DFT results

copper molybdenum oxide (CuMoO$_4$) in C2/c | HSE06 (remark: doubtful) | computed electronic band gap: 2.45 eV
UFe4Al8 in I4/mmm | HSE06 | total magnetic moment per atom: 0.79 μB per atom
cesium rubidium mercury telluride (CsRbHgTe) in F-43m | HSE06 | average volume per atom: 44.1 Å³/atom
3R-NbS2 in R3m, at 4 GPa | rev-vdW-DF2 | average volume per atom: 17.9 Å³/atom
LiVSe2 in R3m, +1.5% biaxial strain in the (0001) plane, other dimensions held | HSE06 | electron effective mass: 0.57 m_0
Ta$_3$PtS$_4$Te$_4$ in R3m | BEEF-vdW | electronic DOS in a window of about ±0.4 eV centered on the Fermi energy: 0.622 states/eV per atom
La3AsS in P21/m | PET-MAD-S 1.6 (machine-learned potential) (remark: without LO-TO splitting) | highest optical phonon frequency at Γ: 264 1/cm
Mn-W-Co compound MnWCo$_3$ in Cc | PBEsol | electronic DOS in a window of about ±0.2 eV centered on the Fermi energy: 1.129 states/eV per atom | degree of spin polarisation around E$_F$: 21.16 % | highest spin moment of any atom: 2.223 μ_B
Au$_3$PS$_4$ in I-42m | r2SCAN | formation energy per atom: 0.01 eV per atom
Mn-Pd compound MnPd$_3$ in P6$_3$/mmc | HSE06 (remark: doubtful) | degree of spin polarisation around E$_F$: -64.03 %
BaSr3Zr4O12 in Amm2 | r2SCAN | cell parameter a: 8.270 angstrom | b lattice parameter: 8.240 angstrom | lattice constant c: 8.328 angstrom | mass density: 5.601 g/cm3 | mean nearest-neighbour distance: 2.209 angstrom
TaMoC2 in P-6m2 | r2SCAN | mass density: 11.47 g/cm3 | mean nearest-neighbour distance: 2.212 angstrom | cell parameter a: 2.974 angstrom | lattice constant c: 5.688 angstrom | ⟨d⟩ from the Ta site to its 6 NNs: 2.266 angstrom
Co-Ni-Pt compound Co$_3$Ni$_4$Pt in P2/m | EAM (force field) (remark: without LO-TO splitting) | highest optical phonon frequency at Γ: 306 1/cm
Pb4STe3 in R-3m, +3% biaxial strain in the (0001) plane, other dimensions held | PBEsol | electron effective mass: 0.28 m_0
scandium silver silicide (Sc$_3$Ag$_2$Si$_4$) in C2/m | PBEsol | formation energy per atom: -0.58 eV per atom
Pt2Ni3Ge4 in P3m1 | MACE-MPA-0 (machine-learned potential) | lowest zone-centre optic mode frequency (negative when imaginary): 47.86 1/cm
SbInPAs in R3m, at 1 GPa | LDA | electronic DOS in a window of about ±0.2 eV centered on the Fermi energy: 0.192 states/eV per atom | average band velocity magnitude at E$_F$: 4.697 10⁵ m/s
TaNbInC in P-3m1 | HSE06 | C$_{33}$: 309.6 GPa | C$_{44}$: 125.3 GPa | ν$_{VRH}$: 0.240 | v$_L$ (polycrystal): 5.626 km s⁻¹ | isotropic aggregate V$_S$: 3.291 km s⁻¹ | Debye temperature Θ$_D$ from the average sound velocity: 435.5 K
lead zinc oxide (PbZn$_2$O$_3$) in Immm | LDA | computed electronic band gap: 1.69 eV
MgSiN2 in Cm | RPA@r2SCAN | formation energy per atom: -1.17 eV per atom
ordered Hf$_{0.75}$Zr$_{0.25}$S$_{1.25}$Se$_{0.75}$ in P3m1 | rev-vdW-DF2 | average volume per atom: 23.1 Å³/atom
Mg-Zr-Co-Rh compound MgZrCoRh in P-42m | MACE-MPA-0 (machine-learned potential) | C$_{44}$: 59.53 GPa | ν$_{VRH}$: 0.314 | v$_L$ (polycrystal): 5.188 km s⁻¹ | isotropic aggregate V$_S$: 2.703 km s⁻¹ | Debye temperature Θ$_D$ from the average sound velocity: 358.7 K
Nb-W-Mo compound Nb$_4$W$_2$Mo$_3$ in P-3m1, -0.5% biaxial strain in the (0001) plane | mBEEF (remark: doubtful) | electronic DOS in a window of about ±0.2 eV centered on the Fermi energy: 0.548 states/eV per atom
ScSbSe$_3$, ultrathin sheet | PBEsol (remark: doubtful) | valence band maximum below the vacuum level: 6.19 eV
niobium tungsten germanide (NbWGe) in P4/nmm | mBEEF | average volume per atom: 16.1 Å³/atom
ordered Mo$_{0.5}$W$_{0.5}$Cr$_5$ in P-1 | r2SCAN | computed electronic band gap: 0.00 eV
magnesium zinc germanide (MgZnGe) in P6$_3$/mmc | r2SCAN | C$_{44}$: 9.75 GPa | ν$_{VRH}$: 0.338 | v$_L$ (polycrystal): 4.368 km s⁻¹ | isotropic aggregate V$_S$: 2.161 km s⁻¹ | Debye temperature Θ$_D$ from the average sound velocity: 272.4 K
ordered CdSnP$_{0.5}$Sb$_{1.5}$ in C2, -1.2% biaxial strain in the (001) plane | r2SCAN | average volume per atom: 31.9 Å³/atom
zirconium indium bismuth antimonide (Zr$_{12}$In$_2$BiSb) in Fm-3 | PBEsol | average volume per atom: 21.8 Å³/atom
yttrium zirconium nitride (Y$_4$ZrN$_5$) in I4/m | PET-MAD-S 1.6 (machine-learned potential) | bulk modulus K: 161 GPa
Rb4SiO4 in P-1, -3% uniaxial strain along [100] | r2SCAN | cell parameter a: 6.532 angstrom | b lattice parameter: 6.763 angstrom | lattice constant c: 9.419 angstrom | mass density: 4.038 g/cm3 | mean nearest-neighbour distance: 2.142 angstrom | distance from rubidium to the closest atom in its first coordination shell: 2.670 angstrom
Mg-Co-Sn compound MgCo$_2$Sn in P4/mmm | mBEEF | formation energy per atom: -0.04 eV per atom